Simulation summary

According to r²SCAN and r²SCAN+rVV10, InSb2S4Cl in C2/m has a static dielectric constant κ of 40.3. According to r²SCAN+rVV10, hexagonal Ba3SbBO3 in No. 194 (at 600 kelvin) has a κL along a of 1.1 W/mK, a b-direction phonon thermal conductivity kph of 1.1 W/mK and a κph ∥ c of 0.96 W/mK.